First-principles data

When MoO2Cl2 adsorbed on a-HfO2 with 6.7 F/nm² (1.19 nm² cell) is calculated with transition-state theory on rev-vdW-DF2//r2SCAN+rVV10 (remark: not checked against measurements; includes a rearrangement of the surface; one patch of a glass that a learned potential made; the slab has a lower form), the Arrhenius activation energy of molecular desorption (250 °C) is 1.02 eV, the log10 of the rate constant of molecular desorption in s⁻¹ (150 °C) is 5.7, the log10 of the rate constant of molecular desorption in s⁻¹ (250 °C) is 8.1, the log10 of the rate constant of molecular desorption in s⁻¹ (350 °C) is 9.7 and the log10 of the rate constant of molecular desorption in s⁻¹ (450 °C) is 10.8.
We ran rev-vdW-DF2//r2SCAN+rVV10 on (1,3-cyclohexadiene)(methylcyclopentadienyl)iridium adsorbed on methylated a-SiO2 (SiOCH model) with 2.8 Si-CH3 and 1.4 OH per nm² (1.45 nm² cell) (remark: not checked against measurements; one patch of a glass that a learned potential made; the slab may have a lower form) and found that its molecular adsorption energy (negative if bound) is -0.70 eV.